First-principles data

gaseous SiCpH2⁻, singlet, rearranged, anion of: (cyclopentadienyl)dihydridosilicon; ωB97X-D3(BJ); energy of zero-point vibrations 2.651 eV
elementary step CH₃N* + * → CH₂N* + H* on tetragonal MoSi₂(112) with Si termination; RPBE//rev-vdW-DF2 (remark: the surface itself rearranges; the barrier may be too low, as DFT didn't follow the whole path); activation energy from the adsorbed reactant 1.46 eV
CoCl₂(101̄4) surface, reaction Co(NH3)* + 2 Cl* → Co vacancy + CoCl2(NH3)(g) at a top Co atom (originally bonded to 5 Cl), in-plane supercell area: 1.49 nm2; r²SCAN+rVV10 (remark: not checked against measurements); etch product desorption energy 2.76 eV
non-crystalline HfO₂ with 6.7 surface OH groups per square nanometer, reaction O-H* + HfI4 → O-HfI3* + HI at a full inhibitor layer of ethanol (bound by EtOH + OH* → C2H5O* + H2O; 5.9 per nm²), less one molecule per cell,, lateral cell area 1.19 nm², under 10 Pa of gas; transition-state theory on HSE06-D3(BJ)//r²SCAN+rVV10 (remark: not checked against measurements; a lower path may exist; an unconfirmed saddle; one patch of a glass that a learned potential made; with estimated vibrations); log10 of the first-order rate constant for reaction of the adsorbed species, in s⁻¹, at 250 °C 0.2
non-crystalline SiO₂ with 4.1 surface OH groups per square nanometer, reaction [CHO2]* + HfCp(NMe2)3 → NMe2* + [CHO2]Hf(C5H5)(NMe2)2 (HfCp(NMe2)3 = (cyclopentadienyl)tris(dimethylamido)hafnium) at a full inhibitor layer of HCOOH (bound by HCOOH + OH* → CHO2* + H2O; 4.1 per nm²), less one molecule per cell,, 1.45 nm² periodic slab model; rev-vdW-DF2//r²SCAN+rVV10 (remark: not checked against measurements; one patch of a glass that a learned potential made; the slab has a lower form); energy of the adsorbed products relative to the separated reactants -0.50 eV
bare C54-TiSi2(001), reaction [C4H9O3P]H* + HfCl4 → [C4H9O3P]HfCl3* + HCl at a full inhibitor layer of butylphosphonic acid (bound by BuPO3H2 → PC4H10O3* + H*; 3.8 per nm²), 1.57 nm² cell, gas at 10 Pa; transition-state theory on optB88-vdW//r²SCAN+rVV10 (remark: not checked against measurements; the slab has a lower form; with estimated vibrations); Arrhenius activation energy for reaction from the adsorbed state (250 °C) 0.61 eV; log10 of the first-order rate constant for reaction of the adsorbed species, in s⁻¹, at 250 °C 7.2; log10 of the reactive sticking probability at 250 °C 0.0
amorphous InGaZnO₄, O atom (bonded to 3 Ga; 2.87 Å from the defect) at interstitial H (charge +1; as a hydroxyl; nearest metals Zn at 2.2 Å, Zn at 2.4 Å, In at 2.5 Å, Ga at 2.7 Å and Ga at 2.8 Å); r2SCAN (remark: not checked against measurements; a learned potential made the glass; without the cell's charged background, about 0.2 eV higher per unit of positive charge; with the core hole its sign may differ); initial-state oxygen 1s core-electron binding energy minus its mean value in the film without defects 0.22 eV; initial-state oxygen 1s core-electron binding energy minus that of the same atom without the defect -0.27 eV
the product complex of the gas-phase ligand exchange Al(CH3)2Cl + Al(C2H5)3 → Al(C2H5)(CH3)2 + Al(C2H5)2Cl, singlet; r²SCAN-D4//ωB97X-D3(BJ) (remark: not checked against measurements); ΔH(298 K) relative to separated reactants -109.6 kJ mol⁻¹
gaseous 1-C4F8, name: octafluoro-1-butene; binary-encounter-Bethe (BEB) theory on Hartree-Fock orbitals with an ωB97M-V threshold (remark: not checked against measurements); total electron-impact ionization cross section at 100 eV 12.3 Å²; total electron-impact ionization cross section at 200 eV 11.7 Å²; total electron-impact ionization cross section at 500 eV 7.97 Å²; total electron-impact ionization cross section at 1000 eV 5.13 Å²
polar orthorhombic (Pca21) Hf0.5Zr0.5O2 with Sb on 6.25% of the cation sites and compensating vacancies on 1.56% of the O sites, stress-free, one quasi-random Hf15Zr15Sb2O63 cell, uniform polarization reversal through the tetragonal structure; r2SCAN (remark: the same calculation in r2SCAN+rVV10 missed its lab check; the tetragonal structure is distorted; real films switch at far lower fields); intrinsic coercive field from the maximum slope of the switching path, forward 19.5 MV/cm; homogeneous-switching coercive field from the path's steepest slope, backward 6.7 MV/cm
one Ru atom on free-standing monolayer 1T-SnS2 with one S vacancy in the upper face; r²SCAN+rVV10 (remark: not checked against measurements; from below, a trap on the path costs more to leave); top-to-bottom penetration barrier (Eb) from the as-landed adsorbed state 1.73 eV; through-sheet diffusion barrier from below, starting at the landing site 1.71 eV
gaseous CBr2, name: dibromomethylene; r²SCAN-D4//ωB97X-D3(BJ) (remark: not checked against measurements); EA (vertical) 1.67 eV; adiabatic EA 2.09 eV; first VDE of the corresponding monoanion 2.30 eV
vacancy–impurity pair (Al vacancy, O on the N site) at the 180° (112̄0) domain wall in wurtzite-phase AlN, armchair wall between inversion domains, defect charge -2, coordinates (0.333, 0.667, 0) and (-0.333, 0.333, 0) referred to the nonpolar parent cell, one complex in 107 Å² of wall, propagation under a planar-wall constraint; r²SCAN+rVV10 (remark: not checked against measurements); domain-wall motion barrier without the defect, for the same wall area 2.042 eV
non-crystalline Al₂O₃ with 7.2 surface OH groups per square nanometer, reaction [C6H5O]* + MoCl5 → Cl* + [C6H5O]MoCl4 at a full inhibitor layer of phenol (bound by phenol + OH* → C6H5O* + H2O; 3.6 per nm²), less one molecule per cell,, lateral cell area 1.11 nm², under 10 Pa of gas; transition-state theory on optB88-vdW//r²SCAN+rVV10 (remark: not checked against measurements; from a constrained structure, not a true saddle; one patch of a glass that a learned potential made; the products lie above the transition state; the separated products may be too high; the slab has a lower form; with estimated vibrations); log10 of the net rate per site in s⁻¹ at 250 °C, ignoring competing reactions 2.3; log10 of the net rate per site in s⁻¹ at 400 °C, ignoring competing reactions 2.9; log10 of the net rate per site in s⁻¹ at 550 °C, ignoring competing reactions 2.5
the reaction cyclo[CH(SiI)CHCHCHCH]* → (Cp)* + SiI* on Si-terminated NiSi2(111); optB88-vdW//rev-vdW-DF2 (remark: not checked against measurements); reaction energy relative to isolated adsorbed species, without coadsorbate interactions 0.18 eV
Ru(0001) slab with a CN adsorbate layer, periodic surface cell of 1.02 square nanometres; rev-vdW-DF2; work function at an adsorbate density of 8.8 nm⁻² 7.38 eV; q_Bader per adsorbate (average, 8.8 nm⁻²) -0.48 e; work function at an adsorbate density of 9.8 nm⁻² 7.75 eV; q_Bader per adsorbate (average, 9.8 nm⁻²) -0.46 e; work function at an adsorbate density of 13.8 nm⁻² 8.46 eV; q_Bader per adsorbate (average, 13.8 nm⁻²) -0.37 e